Calculated properties

Within HSE06, Mn substituting for Ga adjacent to a N vacancy (Mn_Ga–V_N) in hexagonal GaN (charge +3, spin 2, about Cs symmetry, nucleus: Ga with 4 N at 1.93 to 1.99 Å, 3.12 Å from the atom with the most spin, mean of 2 alike) is found to have a ⁶⁹Ga quadrupolar coupling constant C_Q of 14.3 MHz, a quadrupole asymmetry parameter of 0.24, a ∫(ρ↑ − ρ↓) dV over the atom's Voronoi cell of 0.009 electrons, a s-orbital spin population in the atom's PAW sphere of 0.003 electrons and a N_p↑ − N_p↓ in the atom's PAW sphere of 0.007 electrons.

Within PBEsol on HSE06 geometries, C substituting for O adjacent to Mg substituting for Ga (C_O–Mg_Ga) in beta-Ga2O3 (charge 0, spin 1/2, on the O site with 3 Ga at a mean 1.91 Å and the Ga site with 6 O at a mean 2.00 Å, about C1 symmetry, nucleus: Ga with 3 O at 1.83 to 1.89 Å and 1 C at 1.93 Å, 1.93 Å from the atom with the most spin) is found to have a ⁶⁹Ga quadrupolar coupling constant C_Q of -40.6 MHz and a ∫(ρ↑ − ρ↓) dV over the atom's Voronoi cell of 0.018 electrons.